First-principles data

| formula | symmetry | method | mean density of states in a window of roughly ±0.2 eV centred on EF [states/eV per atom] |
|---|---|---|---|
| CoPd3GeSi3 | Pm | revPBE | 0.298 |